Computed values

diamond cubic Si (Fd-3m), In on Si's site next to interstitial Co, charge 0, spin 1, about C3v symmetry by DD-PBE0 on HSE06 geometries => net spin magnetization summed over all Co sites 1.58 electrons, net spin magnetization summed over all In sites 0.07 electrons, net spin magnetization summed over all Si sites 0.34 electrons